With HSE06+BSE, we obtain for tetragonal CaMgS₂ (P4/mmm) a n(589 nm) with excitonic effects of 2.491.
Calculations on rhombohedral SrSnO₃ (R3̄c) with HSE06+BSE yield a n(589 nm) with excitonic effects of 2.083.
With HSE06+BSE, we obtain for orthorhombic CaMg₃O₄ (Cmmm) a n(589 nm) with excitonic effects of 1.852.
When unstrained SrAl2O4 (P21) is measured, the refractive index is 1.649 (at 589 nm, least principal value). Calculations on monoclinic SrAl₂O₄ (C2) ((010) biaxial strain, ε = -1.5%) with HSE06+BSE yield a n(589 nm) with excitonic effects of 1.762.
With HSE06+BSE, we obtain for orthorhombic Mg₃ZnO₄ (Pmmm) ((001) biaxial strain, ε = -1.2%) a n(589 nm) with excitonic effects of 1.910.
With HSE06+BSE, we obtain for orthorhombic ZrGeO₄ (Pmn2₁) a n(589 nm) with excitonic effects of 2.134.
With HSE06+BSE, we obtain for KNaTl2Cl4 (P2/m) (on the lattice of KNaTl2Br4) a n(589 nm) with excitonic effects of 2.040.
Calculations on trigonal Be₈Se₇O (P3m1) with HSE06+BSE yield a n(589 nm) with excitonic effects of 2.587.